Computed values

The etch step *OH + *OH → *O + H2O(g) (H2O forming from OH and a neighbouring OH; once the site has reacted with 2 HBr) on TiO2(101) (anatase, clean surface) (1.16 nm² cell) was studied in rev-vdW-DF2//r²SCAN+rVV10 (remark: not checked against measurements; the initial surface may have a lower form), where its activation barrier equals 0.76 eV and its reverse barrier (from the adsorbed products) equals 0.32 eV.

Within HSE06-D3(BJ)//r²SCAN+rVV10, the reaction O-Si(NMe2)3* + NH3 → O-Si(NH2)(NMe2)2* + HNMe2 (co-reactant's ligand exchange; following O-H* + Si(NMe2)4 → O-Si(NMe2)3* + HNMe2; the grafted Si is bonded to one O of the surface) on OH-terminated α-cristobalite SiO2(101) with 4.9 OH nm⁻² as single silanols (1.63 nm² cell) (remark: r2SCAN+rVV10 missed its lab check on barriers; a higher saddle may lie on the way) is found to have an activation barrier (from the adsorbed state) of 1.55 eV, a transition-state energy (relative to the separated reactants) of 0.88 eV and a reverse barrier (from the adsorbed products) of 1.51 eV.

Within rev-vdW-DF2//r²SCAN+rVV10, the reaction N-H* + Y(MeCp)3 → N-Y(MeCp)2* + MeCpH (first ligand exchange) on β-Si3N4(0001) with 6.0 NH2 and 6.0 NH per nm² (1.50 nm² cell) (remark: r2SCAN+rVV10 missed its lab check on barriers) is found to have an activation barrier (from the adsorbed state) of 1.67 eV, a transition-state energy (relative to the separated reactants) of 0.74 eV, a reverse barrier (from the adsorbed products) of 0.70 eV and an overall barrier (largest rise from any state to a later one, desorption included) of 1.67 eV.

Within HSE06-D3(BJ)//r²SCAN+rVV10, the reaction GeH3SiH3(g) + H* → GeH3* + SiH4(g) (exchange with a surface group; the molecule's Ge atom gives one of its own H atoms to the leaving group, and takes the surface's) at a surface Ge atom on H-covered Ge(110) (1.36 nm² cell) (remark: not checked against measurements) is found to have an activation barrier (from the adsorbed state) of 1.50 eV, a transition-state energy (relative to the separated reactants) of 1.14 eV, a reverse barrier (from the adsorbed products) of 1.82 eV and an overall barrier (largest rise from any state to a later one, desorption included) of 1.50 eV.

The etch step (*Ge)2(*GeH)Si(OH) + HF(g) + H2O(g) → (*Ge)2SiF(OH) + *GeH2 + H2O(g) (HF breaking the Si-Ge dimer bond, with H2O as the proton's relay) on Si0.5Ge0.5(100), with OH on each dimer's Si and H on its Ge, on alternate sides of the row (at the Si that starts bonded to O at 1.66, Ge at 2.39, Ge at 2.39 and Ge at 2.46 Å, whose 2.46 Å bond breaks, 1.22 nm² cell) was studied in RPBE//r²SCAN+rVV10 (remark: r2SCAN+rVV10 missed its lab check on barriers; one random arrangement of the alloy), where its activation barrier (from the adsorbed state) equals 1.19 eV, its transition-state energy (relative to the separated reactants) equals 0.55 eV, its reverse barrier (from an intermediate) equals 1.63 eV and its overall barrier (largest rise from any state to a later one, desorption included) equals 1.19 eV.

The etch step (*Si)2(*SiH)Si(NH2) + HF(g) + HF(g) → (*Si)2SiF(NH2) + *SiH2 + HF(g) (HF breaking the Si-Si dimer bond, with a second HF as the proton's relay) on dimerized Si(100)-(2×1) with one NH2 at the same end of every dimer in the row and one H at the opposite end (1.18 nm² cell) was studied in r²SCAN+rVV10 (remark: this method missed its lab check on barriers; a higher saddle may lie on the way; the relay never takes the proton), where its activation barrier (from the adsorbed state) equals 1.90 eV, its transition-state energy (relative to the separated reactants) equals 0.20 eV and its reverse barrier (from an intermediate) equals 2.19 eV.

Within r²SCAN+rVV10, the reaction O-H* + GaCl3 → O-GaCl2* + HCl (first ligand exchange) on hydroxylated monoclinic HfO2(-111), with 2.3 terminal OH and 2.3 bridging OH per nm² (1.31 nm² cell) (remark: this method missed its lab check on barriers; a higher saddle may lie on the way) is found to have an activation barrier (from the adsorbed state) of 1.33 eV, a transition-state energy (relative to the separated reactants) of -1.42 eV, a reverse barrier (from an intermediate) of 0.83 eV and an overall barrier (largest rise from any state to a later one, desorption included) of 1.44 eV.

The reaction H2(g) + Cl* → H* + HCl(g) (exchange with a surface group; the molecule's H atom bonds to the surface group's Cl atom, and the rest of the molecule stays on the surface) at a surface In atom at the trench's edge on otherwise clean InAs(001)-β2(2×4) surface (a neighbouring As bears H, 2.96 nm² cell) was studied in r²SCAN+rVV10 (remark: not checked against measurements), where its activation barrier (from the adsorbed state) equals 1.04 eV, its transition-state energy (relative to the separated reactants) equals 0.97 eV, its reverse barrier (from the adsorbed products) equals 0.03 eV and its overall barrier (largest rise from any state to a later one, desorption included) equals 1.32 eV.